Relaxed structures from a DFT study of Ru substituting for Ti at the coincidence interface of C54 TiSi2(001) with bcc Ta(110)

They can include metastable forms and reference structures, such as a clean host or a free molecule. Learned potentials proposed many of the starting structures, and made any amorphous part.

A periodic cell (RuSi72Ta60Ti35), relaxed in r2SCAN with the first 33 atoms held:
168
Lattice="7.1153 4.1324 0 -7.2 12.3972 0 -0.6965 -0.1469 22.2986" pbc="T T T"
Ta 2.035 4.507 18.835
Ta 0.564 1.54 19.219
Ta -2.115 6.433 19.221
Ta 0.659 7.025 19.24
Ta 3.507 7.469 19.218
Ta -0.79 9.544 19.167
Ta -2.353 11.867 19.162
Ta -3.794 14.383 19.241
Ta -1.022 14.981 19.207
Ta -0.773 4.052 19.287
Ta 4.842 4.965 19.277
Ta -3.633 8.828 19.296
Ta 0.491 12.584 19.294
Ta 2.095 10.055 19.424
Ta -5.242 11.346 19.424
Si 4.44 3.232 21.324
Si -0.367 5.791 21.334
Si -2.848 10.268 21.32
Si -0.292 11.151 21.319
Si 2.057 1.671 21.457
Si -0.278 2.968 21.527
Ti 2.036 4.512 21.451
Si 4.355 6.055 21.519
Si -3.042 7.256 21.472
Si 2.013 7.353 21.452
Si -0.079 14.169 21.454
Ti -0.282 0.277 21.595
Ti -2.762 4.611 21.595
Ti -0.439 8.493 21.567
Ti -2.695 12.928 21.564
Ti -5.122 8.642 21.68
Si 1.973 9.988 21.915
Si -5.097 11.433 21.916
Si 3.959 3.99 1.306
Si 1.466 5.314 1.296
Ti -0.882 6.694 1.339
Ti -0.892 15.006 1.31
Ti 1.556 2.567 1.396
Si -0.793 3.954 1.39
Si 6.218 5.355 1.367
Ti 3.87 6.735 1.394
Si 1.517 8.101 1.381
Si -0.949 9.43 1.365
Si -0.823 12.26 1.356
Si -3.286 13.598 1.373
Si -3.226 8.106 1.488
Si 3.882 9.44 1.522
Ti -3.177 10.826 1.529
Ti 1.406 10.86 1.517
Si -5.653 12.257 1.514
Si 1.446 13.581 1.462
Ti 3.868 2.601 3.512
Si 1.533 3.996 3.51
Si 6.279 3.979 3.499
Si -0.935 5.313 3.543
Si 3.808 5.306 3.498
Ti 1.477 6.694 3.502
Si -0.873 8.109 3.53
Ti -0.903 10.853 3.531
Si -0.95 13.607 3.479
Si 1.459 1.221 3.578
Ti -0.888 2.582 3.553
Ti -3.261 6.704 3.611
Si 3.892 8.09 3.598
Si -3.295 9.435 3.629
Si 1.443 9.415 3.571
Ti -5.656 10.844 3.584
Si 1.51 12.248 3.589
Si -3.263 12.263 3.568
Ti 5.037 4.656 5.635
Si 0.259 7.398 5.633
Ti 0.242 12.91 5.642
Si -2.113 14.256 5.605
Si 0.189 15.692 5.643
Si 0.329 1.917 5.717
Si 2.629 3.249 5.672
Ti 0.292 4.618 5.674
Si 2.683 6.041 5.656
Si 4.984 7.38 5.73
Ti 2.649 8.768 5.724
Si -4.443 10.172 5.693
Si 0.309 10.183 5.678
Si -2.155 11.497 5.695
Si 2.603 11.519 5.684
Ti -4.506 12.918 5.663
Si -2.03 6.011 5.781
Ti -2.09 8.742 5.772
Si 5.09 3.194 7.66
Si 0.213 6.08 7.67
Si 0.219 14.313 7.705
Si 2.69 1.882 7.824
Ti 2.508 4.661 7.822
Si 5.019 5.995 7.82
Ti -4.375 8.767 7.792
Ti 0.298 8.844 7.802
Si 2.685 10.227 7.818
Si -4.643 11.55 7.753
Si 0.202 11.543 7.817
Ti -2.143 12.901 7.826
Ti 0.279 0.498 7.864
Si 0.164 3.24 7.921
Si 2.534 7.329 7.858
Si -1.989 10.2 7.931
Ti -2.197 4.619 8.006
Si -2.084 7.308 8.054
Si 3.925 3.761 9.595
Si -5.792 9.474 9.653
Ru -3.504 10.908 9.699
Ti 0.737 7.014 9.894
Si 2.778 8.837 9.859
Ti 1.494 11.034 9.946
Ti -0.958 14.888 9.886
Ti 1.408 2.264 9.966
Ti 3.799 6.515 9.986
Si 6.024 5.142 10.106
Si -5.691 12.021 10.087
Si -1.124 12.012 10.138
Si -3.253 13.584 10.105
Si -0.916 3.839 10.205
Si -1.836 6.194 10.289
Si -3.424 8.522 10.277
Si -0.553 9.375 10.294
Si 1.887 4.731 10.484
Ta 4.238 3.592 12.101
Ta -5.672 9.916 12.11
Ta -2.874 4.808 12.217
Ta -1.412 7.887 12.238
Ta 1.406 8.547 12.182
Ta -2.796 10.399 12.195
Ta -4.385 12.859 12.245
Ta -1.432 2.389 12.299
Ta -0.066 5.459 12.259
Ta -0.01 11.002 12.325
Ta -7.204 12.331 12.287
Ta -1.505 13.487 12.316
Ta -4.276 7.314 12.353
Ta 1.394 3.042 12.502
Ta 2.769 6.075 12.492
Ta 0.655 1.401 14.647
Ta -0.764 3.956 14.619
Ta 2.097 4.491 14.637
Ta 4.934 5.031 14.582
Ta -2.182 6.425 14.598
Ta 0.653 7.024 14.589
Ta 3.544 7.592 14.634
Ta -3.631 8.909 14.611
Ta -0.776 9.469 14.602
Ta 2.052 10.018 14.628
Ta -5.077 11.339 14.569
Ta -2.231 11.933 14.575
Ta 0.659 12.519 14.613
Ta -3.67 14.384 14.562
Ta -0.831 14.963 14.603
Ta -1.492 2.425 16.926
Ta 1.329 2.911 16.866
Ta 4.208 3.503 16.873
Ta -2.903 4.938 16.913
Ta -0.085 5.499 16.887
Ta 2.82 6.079 16.861
Ta -1.491 7.949 16.886
Ta 1.356 8.565 16.931
Ta -5.811 9.873 16.949
Ta -2.982 10.402 16.895
Ta -0.09 11.006 16.915
Ta -7.281 12.327 16.901
Ta -4.432 12.835 16.917
Ta -1.576 13.445 16.871
Ta -4.371 7.404 16.951

A periodic cell (RuSi72Ta60Ti35), relaxed in r2SCAN with the first 33 atoms held:
168
Lattice="7.1153 4.1324 0 -7.2 12.3972 0 -0.6965 -0.1469 22.2986" pbc="T T T"
Ta 2.035 4.507 18.835
Ta 0.564 1.54 19.219
Ta -2.115 6.433 19.221
Ta 0.659 7.025 19.24
Ta 3.507 7.469 19.218
Ta -0.79 9.544 19.167
Ta -2.353 11.867 19.162
Ta -3.794 14.383 19.241
Ta -1.022 14.981 19.207
Ta -0.773 4.052 19.287
Ta 4.842 4.965 19.277
Ta -3.633 8.828 19.296
Ta 0.491 12.584 19.294
Ta 2.095 10.055 19.424
Ta -5.242 11.346 19.424
Si 4.44 3.232 21.324
Si -0.367 5.791 21.334
Si -2.848 10.268 21.32
Si -0.292 11.151 21.319
Si 2.057 1.671 21.457
Si -0.278 2.968 21.527
Ti 2.036 4.512 21.451
Si 4.355 6.055 21.519
Si -3.042 7.256 21.472
Si 2.013 7.353 21.452
Si -0.079 14.169 21.454
Ti -0.282 0.277 21.595
Ti -2.762 4.611 21.595
Ti -0.439 8.493 21.567
Ti -2.695 12.928 21.564
Ti -5.122 8.642 21.68
Si 1.973 9.988 21.915
Si -5.097 11.433 21.916
Si 3.973 3.973 1.307
Si 1.478 5.29 1.294
Ti -0.87 6.677 1.327
Ti -0.88 14.996 1.319
Ti 1.565 2.548 1.402
Si -0.782 3.932 1.385
Si 6.226 5.333 1.382
Ti 3.878 6.718 1.392
Si 1.524 8.084 1.366
Si -0.939 9.424 1.358
Si -0.812 12.258 1.357
Si -3.277 13.588 1.385
Si -3.217 8.101 1.483
Si 3.893 9.428 1.516
Ti -3.169 10.821 1.531
Ti 1.415 10.857 1.513
Si -5.64 12.245 1.526
Si 1.458 13.578 1.471
Ti 3.919 2.587 3.527
Si 1.582 3.972 3.515
Si 6.342 3.96 3.527
Si -0.887 5.291 3.527
Si 3.856 5.284 3.501
Ti 1.528 6.674 3.48
Si -0.836 8.084 3.497
Si 1.486 9.396 3.545
Ti -0.872 10.839 3.518
Si -0.913 13.591 3.494
Si 1.515 1.198 3.607
Ti -0.836 2.558 3.561
Ti -3.224 6.688 3.601
Si 3.941 8.066 3.586
Si -3.269 9.427 3.627
Ti -5.616 10.83 3.607
Si 1.542 12.235 3.59
Si -3.227 12.258 3.586
Ti 5.08 4.626 5.65
Si 2.723 6.021 5.649
Si 0.302 7.354 5.585
Si 0.359 10.163 5.624
Si -2.056 14.238 5.628
Si 0.375 1.865 5.741
Si 2.674 3.215 5.681
Ti 0.327 4.578 5.672
Si -1.991 5.967 5.741
Si 5.028 7.347 5.722
Si -4.455 7.373 5.685
Ti -2.025 8.724 5.718
Ti 2.684 8.734 5.69
Si -4.379 10.163 5.721
Si -6.873 11.5 5.71
Si -2.095 11.488 5.697
Ti -4.452 12.872 5.728
Ti 0.311 12.915 5.662
Si 0.302 6.056 7.643
Si 5.201 3.166 7.679
Ti 0.358 8.803 7.705
Ti 2.559 4.647 7.813
Si 5.06 5.974 7.823
Ti -4.3 8.734 7.793
Si 2.784 10.181 7.784
Si 0.243 11.502 7.753
Ti -2.038 12.889 7.848
Si 0.415 14.235 7.823
Ti 0.383 0.442 7.919
Si 2.774 1.849 7.863
Si 0.231 3.204 7.926
Si -2.022 7.265 7.921
Si 2.597 7.349 7.856
Si -1.926 10.156 7.857
Si -4.424 11.472 7.925
Ti -2.139 4.585 7.979
Si 3.962 3.748 9.576
Ru 1.478 10.898 9.693
Ti 0.772 7.054 9.845
Si 2.895 8.924 9.909
Si -5.544 9.217 9.905
Ti -0.881 14.914 9.919
Ti 1.463 2.232 9.979
Ti 3.817 6.516 9.972
Si -3.261 8.115 10.012
Ti -3.119 10.761 10.029
Si -0.783 12.237 10.008
Si 6.035 5.17 10.09
Si -0.557 9.437 10.069
Si -3.216 13.588 10.116
Si -0.837 3.773 10.207
Si -1.727 6.087 10.201
Si -5.577 11.927 10.18
Si 1.898 4.739 10.466
Ta 4.146 3.577 12.084
Ta -1.545 7.984 12.098
Ta 1.347 8.645 12.102
Ta -2.899 4.882 12.243
Ta -0.116 5.554 12.232
Ta -4.462 7.451 12.233
Ta -0.21 10.991 12.23
Ta -1.505 2.422 12.301
Ta -5.864 10.042 12.253
Ta -7.274 12.406 12.296
Ta -4.46 12.967 12.301
Ta -1.611 13.449 12.29
Ta 1.301 3.113 12.469
Ta 2.713 6.14 12.46
Ta -3.038 10.418 12.589
Ta 0.597 7.073 14.549
Ta 2.003 10.072 14.548
Ta -0.82 4.014 14.613
Ta 2.037 4.554 14.626
Ta 4.862 5.074 14.573
Ta -2.235 6.476 14.551
Ta 3.492 7.643 14.619
Ta -3.745 8.901 14.624
Ta -0.841 9.495 14.56
Ta -5.186 11.4 14.644
Ta -2.304 11.986 14.646
Ta 0.547 12.521 14.583
Ta -3.742 14.455 14.582
Ta -0.914 14.994 14.61
Ta 0.583 1.464 14.653
Ta -1.524 2.459 16.927
Ta 1.277 2.955 16.866
Ta 4.175 3.533 16.872
Ta -2.931 4.966 16.897
Ta -0.111 5.533 16.882
Ta 2.783 6.113 16.856
Ta -4.411 7.406 16.941
Ta -1.524 7.969 16.869
Ta 1.323 8.589 16.89
Ta -3.029 10.415 16.931
Ta -0.126 11.01 16.904
Ta -7.319 12.348 16.905
Ta -4.481 12.863 16.943
Ta -1.615 13.462 16.887
Ta -5.865 9.881 16.971

A periodic cell (RuSi72Ta60Ti35), relaxed in r2SCAN with the first 33 atoms held:
168
Lattice="7.1153 4.1324 0 -7.2 12.3972 0 -0.6965 -0.1469 22.2986" pbc="T T T"
Ta 2.035 4.507 18.835
Ta 0.564 1.54 19.219
Ta -2.115 6.433 19.221
Ta 0.659 7.025 19.24
Ta 3.507 7.469 19.218
Ta -0.79 9.544 19.167
Ta -2.353 11.867 19.162
Ta -3.794 14.383 19.241
Ta -1.022 14.981 19.207
Ta -0.773 4.052 19.287
Ta 4.842 4.965 19.277
Ta -3.633 8.828 19.296
Ta 0.491 12.584 19.294
Ta 2.095 10.055 19.424
Ta -5.242 11.346 19.424
Si 4.44 3.232 21.324
Si -0.367 5.791 21.334
Si -2.848 10.268 21.32
Si -0.292 11.151 21.319
Si 2.057 1.671 21.457
Si -0.278 2.968 21.527
Ti 2.036 4.512 21.451
Si 4.355 6.055 21.519
Si -3.042 7.256 21.472
Si 2.013 7.353 21.452
Si -0.079 14.169 21.454
Ti -0.282 0.277 21.595
Ti -2.762 4.611 21.595
Ti -0.439 8.493 21.567
Ti -2.695 12.928 21.564
Ti -5.122 8.642 21.68
Si 1.973 9.988 21.915
Si -5.097 11.433 21.916
Si 3.997 4.008 1.291
Si 1.502 5.338 1.293
Ti -0.843 6.719 1.335
Si -0.784 12.282 1.35
Ti -0.857 15.026 1.311
Ti 1.592 2.585 1.384
Si -0.756 3.979 1.38
Si 6.258 5.379 1.37
Ti 3.906 6.764 1.392
Si 1.551 8.13 1.374
Si -0.91 9.457 1.377
Si -3.255 13.613 1.378
Si -3.188 8.132 1.489
Si 3.914 9.474 1.524
Ti -3.143 10.847 1.527
Ti 1.444 10.889 1.525
Si -5.622 12.278 1.516
Si 1.483 13.607 1.473
Ti -0.799 2.612 3.549
Ti 3.971 2.628 3.5
Si 1.624 4.019 3.475
Si 6.37 4.004 3.494
Si -0.859 5.344 3.535
Si 3.909 5.334 3.486
Ti 1.561 6.721 3.488
Si -0.793 8.14 3.523
Ti -0.813 10.883 3.536
Si -0.856 13.632 3.486
Si 1.564 1.253 3.57
Ti -3.174 6.731 3.623
Si 3.978 8.121 3.596
Si 1.529 9.444 3.579
Si -3.207 9.466 3.646
Ti -5.554 10.872 3.595
Si -3.159 12.295 3.568
Si 1.604 12.278 3.598
Si 2.734 3.288 5.629
Ti 0.407 4.647 5.623
Ti 5.146 4.707 5.625
Si 2.803 6.073 5.611
Si 0.363 7.446 5.613
Si -6.815 11.608 5.636
Si -2 14.305 5.611
Si 0.439 1.957 5.696
Si -2.032 3.29 5.741
Si -4.395 7.441 5.709
Ti 2.755 8.808 5.727
Si -4.336 10.223 5.731
Si 0.422 10.234 5.677
Si -2.043 11.547 5.711
Ti -4.402 12.935 5.662
Ti 0.357 12.963 5.657
Si -1.923 6.047 5.805
Ti -1.973 8.794 5.78
Si 0.362 6.058 7.604
Si 2.94 1.936 7.726
Si 5.186 3.277 7.68
Si 0.336 14.402 7.691
Ti 0.427 0.573 7.832
Ti 2.672 4.695 7.774
Si 5.195 6.051 7.829
Si 2.638 7.327 7.835
Ti -4.217 8.819 7.833
Ti 0.44 8.876 7.797
Si 2.818 10.274 7.82
Si 0.384 11.609 7.821
Si 0.28 3.284 7.909
Si -1.855 10.26 7.916
Si -4.388 11.602 7.858
Ti -1.978 12.98 7.856
Ti -2.04 4.658 8.043
Si -1.872 7.361 8.043
Si 4.115 3.986 9.636
Si -5.595 9.696 9.628
Ru 1.775 2.494 9.679
Ti 0.482 7.003 9.841
Si 2.618 8.739 9.821
Ti -0.838 15.075 9.887
Ti 3.887 6.557 9.974
Ti -3.078 11.144 9.98
Ti 1.629 11.081 9.961
Si -0.62 1.325 10.15
Si -5.64 12.254 10.094
Si -0.575 12.433 10.098
Si -3.221 13.797 10.081
Si -0.604 9.484 10.187
Si -0.895 3.94 10.304
Si 1.808 4.792 10.395
Si -2.058 6.339 10.361
Si -3.513 8.656 10.421
Ta 3.991 3.463 12.086
Ta -5.924 9.773 12.129
Ta 1.143 2.959 12.247
Ta -3.015 4.841 12.197
Ta 1.279 8.585 12.169
Ta -4.492 12.902 12.245
Ta -1.636 2.388 12.331
Ta -0.176 5.5 12.261
Ta -1.488 7.97 12.279
Ta -0.203 11.005 12.275
Ta -7.377 12.27 12.331
Ta -1.689 13.433 12.278
Ta 2.65 6.067 12.434
Ta -4.365 7.321 12.433
Ta -3.052 10.338 12.487
Ta -3.82 14.402 14.539
Ta 0.535 1.418 14.595
Ta -0.859 3.957 14.588
Ta 1.973 4.478 14.582
Ta 4.79 5.003 14.579
Ta -2.261 6.417 14.611
Ta 0.57 7.024 14.578
Ta 3.443 7.586 14.614
Ta -0.863 9.481 14.629
Ta 1.954 10.011 14.642
Ta -5.222 11.351 14.597
Ta -2.355 11.957 14.647
Ta 0.521 12.493 14.609
Ta -0.974 14.933 14.605
Ta -3.751 8.905 14.675
Ta 1.256 2.925 16.848
Ta 2.757 6.074 16.843
Ta -1.543 2.429 16.919
Ta 4.136 3.504 16.861
Ta -2.95 4.934 16.915
Ta -0.136 5.489 16.876
Ta -1.538 7.947 16.901
Ta 1.312 8.558 16.922
Ta -3.053 10.416 16.924
Ta -0.147 11.007 16.918
Ta -7.35 12.333 16.89
Ta -4.509 12.847 16.919
Ta -1.645 13.454 16.886
Ta -4.424 7.394 16.976
Ta -5.879 9.877 16.96

A periodic cell (RuSi72Ta60Ti35), relaxed in r2SCAN with the first 33 atoms held:
168
Lattice="7.1153 4.1324 0 -7.2 12.3972 0 -0.6965 -0.1469 22.2986" pbc="T T T"
Ta 2.035 4.507 18.835
Ta 0.564 1.54 19.219
Ta -2.115 6.433 19.221
Ta 0.659 7.025 19.24
Ta 3.507 7.469 19.218
Ta -0.79 9.544 19.167
Ta -2.353 11.867 19.162
Ta -3.794 14.383 19.241
Ta -1.022 14.981 19.207
Ta -0.773 4.052 19.287
Ta 4.842 4.965 19.277
Ta -3.633 8.828 19.296
Ta 0.491 12.584 19.294
Ta 2.095 10.055 19.424
Ta -5.242 11.346 19.424
Si 4.44 3.232 21.324
Si -0.367 5.791 21.334
Si -2.848 10.268 21.32
Si -0.292 11.151 21.319
Si 2.057 1.671 21.457
Si -0.278 2.968 21.527
Ti 2.036 4.512 21.451
Si 4.355 6.055 21.519
Si -3.042 7.256 21.472
Si 2.013 7.353 21.452
Si -0.079 14.169 21.454
Ti -0.282 0.277 21.595
Ti -2.762 4.611 21.595
Ti -0.439 8.493 21.567
Ti -2.695 12.928 21.564
Ti -5.122 8.642 21.68
Si 1.973 9.988 21.915
Si -5.097 11.433 21.916
Si 3.968 3.992 1.306
Si 1.474 5.316 1.304
Ti -0.872 6.694 1.336
Ti -0.881 15.01 1.311
Ti 1.565 2.573 1.405
Si -0.782 3.957 1.39
Si 6.228 5.358 1.37
Ti 3.877 6.739 1.394
Si 1.523 8.103 1.379
Si -0.939 9.434 1.37
Si -0.812 12.268 1.357
Si -3.279 13.603 1.381
Si -3.217 8.117 1.482
Si 3.893 9.444 1.517
Ti -3.169 10.837 1.532
Ti 1.415 10.868 1.515
Si -5.642 12.266 1.519
Si 1.456 13.592 1.464
Ti 3.897 2.608 3.521
Si 1.545 4.002 3.531
Si 6.311 3.982 3.498
Si -0.911 5.307 3.545
Si 3.833 5.312 3.494
Ti 1.497 6.703 3.511
Si -0.841 8.107 3.525
Ti -0.883 10.859 3.531
Si -0.925 13.612 3.484
Si 1.493 1.226 3.593
Ti -0.867 2.583 3.555
Ti -3.239 6.708 3.596
Si 3.91 8.097 3.591
Si -3.277 9.446 3.625
Si 1.458 9.42 3.566
Ti -5.626 10.854 3.593
Si -3.234 12.275 3.587
Si 1.526 12.255 3.582
Ti 5.072 4.665 5.626
Si 2.716 6.038 5.643
Si -6.889 11.575 5.649
Ti 0.288 12.927 5.648
Si -2.075 14.257 5.617
Si 0.358 1.931 5.718
Si 2.662 3.252 5.673
Ti 0.316 4.655 5.728
Si -2.001 6.027 5.746
Si -4.474 7.407 5.665
Si 0.269 7.375 5.67
Si 5.007 7.392 5.724
Ti -2.054 8.757 5.74
Ti 2.655 8.769 5.713
Si -4.402 10.198 5.712
Si 0.329 10.189 5.663
Si -2.11 11.506 5.721
Ti -4.474 12.92 5.704
Si 5.134 3.219 7.654
Si 0.285 14.34 7.691
Si 2.75 1.916 7.846
Ti 2.545 4.666 7.799
Si 5.068 5.995 7.802
Si 0.172 6.134 7.817
Si 2.626 7.303 7.81
Ti -4.313 8.775 7.787
Ti 0.393 8.824 7.804
Si 2.728 10.252 7.795
Si 0.312 11.553 7.795
Ti 0.35 0.512 7.87
Si 0.198 3.255 7.915
Si -2.157 7.304 7.905
Si -1.925 10.174 7.908
Si -4.465 11.541 7.87
Ti -2.077 12.934 7.868
Ti -2.168 4.611 7.979
Si 3.975 3.843 9.574
Si -5.649 9.59 9.618
Si 2.763 8.849 9.833
Ru 1.11 6.979 9.872
Ti 1.575 11.093 9.941
Ti -0.906 14.964 9.867
Ti 1.414 2.33 9.955
Si -1.287 6.272 9.986
Ti 3.87 6.557 9.959
Ti -3.139 11.084 9.979
Si 6.072 5.178 10.104
Si -5.66 12.038 10.14
Si -0.649 12.349 10.078
Si -3.265 13.768 10.147
Si -0.928 3.798 10.169
Si -0.427 9.315 10.182
Si -3.495 8.562 10.359
Si 1.922 4.771 10.454
Ta 4.219 3.569 12.086
Ta -2.829 4.885 12.092
Ta -5.857 9.809 12.113
Ta -0.025 5.492 12.236
Ta -1.425 7.869 12.154
Ta 1.421 8.571 12.199
Ta -0.17 10.932 12.24
Ta -1.434 2.429 12.299
Ta -7.24 12.334 12.303
Ta -4.427 12.855 12.272
Ta -1.632 13.406 12.293
Ta -4.365 7.296 12.415
Ta 1.397 3.084 12.473
Ta 2.814 6.11 12.463
Ta -3.008 10.251 12.47
Ta -2.178 6.422 14.539
Ta 0.631 1.413 14.646
Ta -0.76 3.975 14.6
Ta 2.098 4.509 14.616
Ta 4.928 5.046 14.572
Ta 0.657 7.023 14.556
Ta 3.546 7.616 14.603
Ta -0.814 9.442 14.594
Ta 2.016 9.998 14.632
Ta -5.159 11.324 14.605
Ta -2.296 11.922 14.636
Ta 0.563 12.466 14.59
Ta -3.703 14.391 14.569
Ta -0.889 14.94 14.596
Ta -3.709 8.876 14.656
Ta 2.819 6.087 16.849
Ta -1.494 2.439 16.918
Ta 1.319 2.923 16.861
Ta 4.197 3.511 16.872
Ta -2.903 4.945 16.892
Ta -0.084 5.501 16.879
Ta -1.502 7.94 16.882
Ta 1.349 8.562 16.913
Ta -3.018 10.396 16.915
Ta -0.125 10.993 16.909
Ta -7.301 12.327 16.896
Ta -4.463 12.835 16.927
Ta -1.609 13.444 16.879
Ta -4.397 7.386 16.964
Ta -5.854 9.86 16.956

A periodic cell (RuSi72Ta60Ti35), relaxed in r2SCAN with the first 33 atoms held:
168
Lattice="7.1153 4.1324 0 -7.2 12.3972 0 -0.6965 -0.1469 22.2986" pbc="T T T"
Ta 2.035 4.507 18.835
Ta 0.564 1.54 19.219
Ta -2.115 6.433 19.221
Ta 0.659 7.025 19.24
Ta 3.507 7.469 19.218
Ta -0.79 9.544 19.167
Ta -2.353 11.867 19.162
Ta -3.794 14.383 19.241
Ta -1.022 14.981 19.207
Ta -0.773 4.052 19.287
Ta 4.842 4.965 19.277
Ta -3.633 8.828 19.296
Ta 0.491 12.584 19.294
Ta 2.095 10.055 19.424
Ta -5.242 11.346 19.424
Si 4.44 3.232 21.324
Si -0.367 5.791 21.334
Si -2.848 10.268 21.32
Si -0.292 11.151 21.319
Si 2.057 1.671 21.457
Si -0.278 2.968 21.527
Ti 2.036 4.512 21.451
Si 4.355 6.055 21.519
Si -3.042 7.256 21.472
Si 2.013 7.353 21.452
Si -0.079 14.169 21.454
Ti -0.282 0.277 21.595
Ti -2.762 4.611 21.595
Ti -0.439 8.493 21.567
Ti -2.695 12.928 21.564
Ti -5.122 8.642 21.68
Si 1.973 9.988 21.915
Si -5.097 11.433 21.916
Si 3.978 3.997 1.298
Si 1.486 5.324 1.294
Ti -0.86 6.706 1.331
Ti -0.873 15.015 1.309
Ti 1.575 2.574 1.392
Si -0.774 3.966 1.383
Si 6.24 5.366 1.369
Ti 3.889 6.749 1.392
Si 1.535 8.113 1.375
Si -0.929 9.444 1.368
Si -0.802 12.272 1.35
Si -3.269 13.606 1.377
Si -3.205 8.12 1.488
Si 3.901 9.459 1.522
Ti -3.159 10.837 1.528
Ti 1.426 10.876 1.52
Si -5.636 12.266 1.516
Si 1.467 13.596 1.469
Ti -0.84 2.597 3.546
Ti 3.924 2.613 3.507
Si 1.581 4.007 3.491
Si 6.328 3.997 3.491
Si -0.895 5.329 3.534
Si 3.861 5.32 3.493
Ti 1.525 6.706 3.492
Si -0.824 8.122 3.517
Ti -0.853 10.867 3.525
Si -0.901 13.615 3.476
Si 1.517 1.233 3.579
Ti -3.211 6.718 3.617
Si 3.939 8.108 3.595
Si 1.495 9.426 3.571
Si -3.244 9.452 3.638
Ti -5.603 10.858 3.594
Si -3.212 12.282 3.571
Si 1.564 12.261 3.595
Ti 0.351 4.631 5.645
Ti 5.097 4.68 5.634
Si 2.748 6.055 5.634
Si 0.318 7.418 5.617
Si -6.874 11.591 5.638
Si -2.049 14.27 5.603
Si 0.388 1.942 5.697
Si -2.075 3.27 5.727
Si 2.681 3.261 5.655
Si -4.444 7.416 5.698
Ti 2.708 8.787 5.729
Si -4.377 10.202 5.719
Si 0.371 10.206 5.66
Si -2.092 11.515 5.685
Ti -4.451 12.923 5.679
Ti 0.302 12.937 5.651
Si -1.97 6.033 5.798
Ti -2.017 8.769 5.765
Si 0.296 6.062 7.632
Si 5.089 3.214 7.66
Si 0.353 14.374 7.693
Ti 0.388 0.533 7.831
Si 2.805 1.928 7.808
Ti 2.613 4.67 7.794
Si 5.096 6.015 7.814
Si 2.584 7.322 7.849
Ti -4.303 8.791 7.812
Ti 0.375 8.866 7.782
Si 2.758 10.257 7.823
Si -4.49 11.545 7.846
Si 0.311 11.579 7.801
Ti -2.084 12.935 7.816
Si 0.233 3.264 7.901
Si -1.926 10.233 7.89
Ti -2.12 4.632 8.022
Si -1.975 7.339 8.048
Si 3.972 3.861 9.631
Si -5.632 9.56 9.668
Ru -0.888 14.977 9.741
Si 2.724 8.79 9.835
Ti 1.489 2.268 9.938
Ti 0.62 7.045 9.851
Ti 3.856 6.504 9.978
Ti -3.152 11.107 9.952
Ti 1.535 11.064 9.954
Si -0.719 12.417 10.046
Si 6.146 5.144 10.061
Si -5.742 12.031 10.118
Si -3.151 13.769 10.117
Si -0.84 3.86 10.237
Si -0.667 9.471 10.196
Si -1.915 6.232 10.309
Si -3.454 8.551 10.343
Si 1.826 4.769 10.434
Ta 4.132 3.537 12.103
Ta -5.836 9.839 12.136
Ta -2.928 4.807 12.188
Ta -1.463 7.908 12.25
Ta 1.316 8.6 12.152
Ta -4.446 12.884 12.23
Ta -1.474 2.365 12.272
Ta -0.114 5.509 12.258
Ta -0.194 11.024 12.256
Ta -7.274 12.307 12.32
Ta -1.628 13.456 12.317
Ta 2.716 6.099 12.448
Ta -4.351 7.298 12.393
Ta -3.007 10.286 12.441
Ta 1.321 3.081 12.455
Ta 0.606 1.424 14.634
Ta -0.807 3.962 14.61
Ta 2.045 4.512 14.621
Ta 4.883 5.041 14.57
Ta -2.227 6.416 14.597
Ta 0.61 7.035 14.574
Ta 3.502 7.594 14.611
Ta -0.837 9.467 14.615
Ta 1.983 10.012 14.625
Ta -5.171 11.348 14.594
Ta -2.316 11.933 14.633
Ta 0.555 12.486 14.601
Ta -3.736 14.397 14.558
Ta -0.906 14.951 14.611
Ta -3.713 8.888 14.654
Ta 2.794 6.086 16.849
Ta -1.515 2.432 16.919
Ta 1.293 2.924 16.859
Ta 4.177 3.512 16.868
Ta -2.926 4.934 16.907
Ta -0.108 5.502 16.884
Ta -1.52 7.945 16.896
Ta 1.33 8.564 16.917
Ta -3.026 10.405 16.913
Ta -0.128 11.003 16.912
Ta -7.311 12.332 16.899
Ta -4.473 12.843 16.917
Ta -1.619 13.451 16.884
Ta -4.409 7.391 16.964
Ta -5.857 9.87 16.956
